Simulation summary

[WC] 9R-barium ruthenate, uniaxial strain ε = +1.6% along [0001]: density of states within about 0.4 eV of the Fermi level = 0.595 states/eV per atom
[PBEsol on HSE06 bands+SOC] tetragonal germanium dioxide, uniaxial strain ε = +2.4% along [110]: electron mobility at 300 K (mean over directions) = 372.7 cm²/(V s), electron mobility at 300 K (along the stress) = 325.4 cm²/(V s), electron mobility at 300 K (across the stress, on average) = 396.3 cm²/(V s)
[r²SCAN] Zn6HgS6Se (space group R3m): energy of formation = -0.85 eV per atom
[HSE] lithium stannate (Li2SnO3) (space group Cmmm), +2.4% [100] uniaxial strain, lateral dimensions fixed (remark: without LO-TO splitting): top optical phonon = 633 cm⁻¹
[GLLB-SC] ordered BeS0.5Se0.5 (space group P-4m2), pressure: 4 GPa: computed band gap = 3.95 eV
[HSE] tetragonal scheelite bismuth vanadate, uniaxial strain ε = -1% along [001]: computed smallest direct gap = 3.347 eV
[MS-B86bl] niobium pentoxide (Nb2O5) (space group C2/m), +3% [001] uniaxial strain, lateral dimensions fixed (remark: doubtful: it relaxed to a cell whose proportions differ from the given one's by over 8%): energy relative to the unstrained cell = 1.196 meV/atom, uniaxial stress, positive in tension = 1.079 GPa
[r²SCAN] NbTiPd2Cu2Al2 (space group P-4m2): resistivity from phonons at 300 K (in the basal plane) = 37.71 μΩ cm, resistivity from phonons at 300 K (along c) = 71.81 μΩ cm, electron-phonon coupling constant λ = 0.427, electrons' mean free path at 300 K = 4.802 nm
[GGA-PBEsol] ordered SrZn2Al0.5In0.5Si (space group C2): density of states within about 0.4 eV of the Fermi level = 0.239 states/eV per atom, shear modulus (Hill average) = 48.47 GPa, Young's modulus (Hill average) = 116.4 GPa, highest zone-centre vibration of the computed cell = 336.9 cm⁻¹, energy of mixing from SrZn2AlSi and SrZn2InSi in the Imm2 structure = 0.434 meV/atom, Poisson's ratio (Hill average) = 0.201
[r²SCAN] ZrPdSn (space group F-43m) (remark: without LO-TO splitting): top optical phonon = 196 cm⁻¹
[r²SCAN] TiCo5 (space group Cmmm), same cell size and shape as TiIr5 (remark: doubtful): lowest optical phonon at the zone centre (negative if imaginary) = 93.24 cm⁻¹
[HSE] In2Al2PSb3 (space group P-4m2): mean electron mass = 0.09 electron masses